compound	case	functional	remark	transition level above valence band of 4H-SiC (0/-1) [eV]	transition level below conduction band of 4H-SiC (0/-1) [eV]	transition level above valence band of amorphous SiO2 (0/-1) [eV]	transition level below conduction band of amorphous SiO2 (0/-1) [eV]
interstitial H near the interface of nitrided SiO2 on the polar faces of 4H-SiC	3.5 Å into the amorphous SiO2 from interface 1, the Si face, (0001), of 4H-SiC against nitrided SiO2, bonded to 1 O at charge +1, bonded to 1 Si at charge -1	HSE06	one site in one model; a metastable level; this method missed its lab check	1.64	1.49	4.17	3.30